First-principles data

| formula | symmetry | case | functional | result |
|---|---|---|---|---|
| Pb4ZnSeTe4 | Cm | - | PET-MAD-S 1.6 (machine-learned potential) | Voigt–Reuss–Hill shear modulus 11.77 GPa; Young's modulus E in the Hill approximation 29.36 GPa; ν (Hill average) 0.247; aggregate compressional wave velocity VP 2.212 km s⁻¹; speed of sound (shear waves, polycrystal) 1.282 km s⁻¹; Debye characteristic temperature from elastic data 130.2 K |
| In5GaP4Sb2 | Pmm2 | - | PET-MAD-S 1.6 (machine-learned potential) | Voigt–Reuss–Hill shear modulus 28.02 GPa; Young's modulus E in the Hill approximation 72.40 GPa; ν (Hill average) 0.292; theoretical Vickers hardness (Hv, empirical model) 4.231 GPa; aggregate compressional wave velocity VP 4.330 km s⁻¹; speed of sound (shear waves, polycrystal) 2.347 km s⁻¹ |
| Ga3AlSbAs3 | P3m1 | - | BEEF-vdW | Voigt–Reuss–Hill shear modulus 34.57 GPa; Young's modulus E in the Hill approximation 85.62 GPa; c11 104.2 GPa; c12 35.52 GPa; c13 21.51 GPa; c33 125.3 GPa |
| Zn2SnSe4 | I-42m | - | SevenNet-0 (machine-learned potential) | Voigt–Reuss–Hill shear modulus 14.50 GPa; Young's modulus E in the Hill approximation 37.40 GPa; c11 40.40 GPa; c12 21.85 GPa; c13 24.44 GPa; c33 44.78 GPa |
| Nb4W2Si3Ge | Cm | - | PET-MAD-S 1.6 (machine-learned potential) | Voigt–Reuss–Hill shear modulus 108.7 GPa; Young's modulus E in the Hill approximation 274.8 GPa; ω_max(Γ) of the simulation cell 437.8 cm⁻¹; ΔE relative to the Amm2 configuration 0.404 meV/atom; ν (Hill average) 0.264; aggregate compressional wave velocity VP 5.926 km s⁻¹ |
| BaNbSbO6 | P312 | - | PET-OMAD-S (machine-learned potential) | Voigt–Reuss–Hill shear modulus 38.69 GPa; Young's modulus E in the Hill approximation 101.1 GPa; c11 187.7 GPa; c12 100.2 GPa; c13 44.07 GPa; c33 100.1 GPa |
| Ti5Al3 | I4/mcm | - | PET-OMat-S (machine-learned potential) | Voigt–Reuss–Hill shear modulus 40.17 GPa; Young's modulus E in the Hill approximation 107.2 GPa; c11 203.4 GPa; c12 69.33 GPa; c13 66.15 GPa; c33 169.2 GPa |
| TlRbLa2O4 | P-6m2 | same cell size and shape as CsRbLa2O4 | PBEsol | Voigt–Reuss–Hill shear modulus 21.78 GPa; Young's modulus E in the Hill approximation 58.28 GPa; c11 131.6 GPa; c12 62.35 GPa; c13 22.51 GPa |